Crystal, Symmetry, Theory, Result
Cs4Sb2O5, Cm, r2SCAN+rVV10, linear pressure coefficient of E_g -6.7 meV/GPa; calculated dE_g/d ln V 0.17 eV; calculated change in the smallest direct energy gap per unit volumetric strain 0.17 eV; bulk modulus under hydrostatic loading 24.5 GPa
Mg2RhCu3, R-3m, r²SCAN, electronic density of states at the Fermi level N(E_F) 0.41 per eV per atom
CsRbCuBr4, P21/m, r2SCAN+rVV10, energy separation to the next valence band of the same spin 0.02 eV
RuSn4, I4/mmm, r²SCAN, N(E_F) including spin-orbit coupling 0.45 per eV per atom